compound; symmetry; system; theory; remark; result
the gas-phase dissociative ionization e⁻ + Ta(SiCl3)Cl4 → Ta(SiCl3)Cl3⁺ (rearranged) + Cl + 2 e⁻; -; -; ωB97M-V//ωB97X-D3(BJ); not checked against measurements; thermochemical threshold energy at 0 K 11.03 eV
amorphous InGaZnO₄ surface at a coverage of 6.9 OH per nm²; -; "B atom (in B2H5; bonded to 3 H and B, and to O of the surface) of reacted B2H6 (split into B2H5 (on O) and H (on Ga)), at a coverage of 0.86/nm²"; r2SCAN+rVV10; "one small patch, and a learned potential made the glass; the surface is metastable, as it has a lower form; other products may be lower"; "shortest bond length B-H 1.20 Å; longest bond length B-H 1.41 Å; bond length B-B 1.79 Å; bond length B-O (to the surface) 1.36 Å; height above the adsorbate-free surface's top heavy atom 0.9 Å"
tetragonal KNbO₃(001) thin film (space group P4mm) with silver (001) top and bottom electrodes shorted together; -; 16 cation planes thick, ending in NbO2 below and KO above, fcc Ag strained to fit the film, abrupt single-domain model, polarized toward the top interface, at the interface that the polarization points toward; r2SCAN+rVV10; not checked against measurements; "areal density of contacts from the film's K to the electrode's Ag 31.7 per nm²; shortest length of contacts from the film's K to the electrode's Ag 3.07 Å; mean length of contacts from the film's K to the electrode's Ag 3.77 Å"
amorphous 2:2:1 indium-gallium-zinc oxide; -; "O atom (neighbours Zn at 1.91 Å (which has 4 O), Ga at 1.95 Å (6 O), Ga at 1.97 Å (4 O); 2.42 Å from the defect) at interstitial H (charge -1; as H on metal; nearest metals In at 1.8 Å, Ga at 1.9 Å, Zn at 3.3 Å, In at 3.4 Å and In at 3.4 Å)"; HSE06 ΔSCF on r2SCAN geometries; "not checked against measurements; a learned potential made the glass; usually not the lowest form at this charge; includes a lasting rearrangement of the glass; without the cell's charged background, about 0.2 eV higher per unit of positive charge"; core-level O 1s binding-energy shift (relative to its element's mean in the defect-free film) -0.57 eV
gas-phase dissociation Sn(O)Me2 → Sn(O)Me + CH3; -; -; B2GP-PLYP-D3(BJ)//ωB97X-D3(BJ); not checked against measurements; bond dissociation energy at 0 K 2.49 eV
a-SiO₂ with OH:Si = 1:6 (Si₃₆O₇₅H₆ cell); -; reaction Si-O + HF → Si-F + H-O of one molecule with one Si-O bond, search over bonds of this kind, lowest result; PBE0-D3(BJ) on r2SCAN+rVV10 geometries; "the same calculation in r2SCAN+rVV10 missed its lab check on reaction energies; the glass is a bond-switching model"; reaction energy (from the free gas and the empty glass, negative if favourable) -0.69 eV
wurtzite AlN; P6₃mc, hexagonal; V_N, charge 0, spin 1/2, about Cs symmetry, nucleus: Al with 4 N at 1.88 to 1.90 Å, 5.89 Å from the atom with the most spin, mean of 2 alike; HSE06 hybrid DFT; -; "quadrupole coupling eQVzz/h of ²⁷Al 1.98 MHz; field-gradient asymmetry η 0.37; net spin on the atom (in its Voronoi cell) 0.006 electrons; net s spin on the atom (in its PAW sphere) 0.001 electrons; net p spin on the atom (in its PAW sphere) 0.002 electrons; net d spin on the atom (in its PAW sphere) 0.001 electrons"
amorphous In-Ga-Zn oxide (In:Ga:Zn = 1:1:2); -; "O atom (bonded to 2 Ga and 1 Zn; 3.13 Å from the defect) at an O vacancy (charge 0; the missing O was bonded to 2 Ga and 1 Zn; nearest metals Ga at 1.6 Å, Ga at 1.6 Å, Zn at 2.4 Å, Zn at 3.2 Å and Zn at 3.6 Å)"; r2SCAN meta-GGA; "such values missed their lab check; a learned potential made the glass"; "quadrupole coupling C_Q of ¹⁷O 5.80 MHz; field-gradient asymmetry η 0.28"
diamond cubic Si; Fd-3m; interstitial Cr, charge +1, spin 5/2, about Td symmetry, nucleus: Si with 4 Si at 2.33 to 2.42 Å and 1 Cr at 2.47 Å, 2.47 Å from the atom with the most spin, mean of 4 alike; r2SCAN on HSE06 geometries; -; net spin on the atom (in its Voronoi cell) 0.108 electrons
substitutional P at a lattice site 2.2 Å below the stepped Ir(211) surface; -; -; rev-vdW-DF2; metastable, as the impurity lies over 1 eV lower away from the site; "height of P above the clean surface's top atoms -2.03 Å; displacement of P from the lattice site 0.53 Å; distance from P to the nearest Ir 2.35 Å; Bader charge of P 0.38 e; largest displacement of a host atom 0.14 Å"
a 4-atom Rh cluster on monolayer MoSe2; -; lowest heaped or upright form; r2SCAN+rVV10; -; "shortest Rh-Rh distance within the cluster 2.54 Å; shortest distance to a surface Se atom 2.31 Å; net Bader charge on the cluster 0.11 e; net Hirshfeld spin moment on the cluster 3.4 μB; adhesion energy against the free cluster frozen in this shape (positive if bound) 5.11 eV"
V_O near the a-Al₂O₃/a-InGaZn₄O₇ interface; -; site with 1 Ga, 1 In and 1 Zn neighbors in amorphous InGaZn₄O₇, 3.8 Å away from interface 2; TASK; "one site in one model; a metastable level in HSE06; the glass itself may hold the carrier; the defect moves or rebonds away from this site; a nearby site is lower; a lower state of another sort isn't counted; not converged with the cell's size; a lower structure may be missing; the same calculation in HSE06 missed its lab check"; transition level above valence band of amorphous InGaZn4O7 (+2/+1) 0.97 eV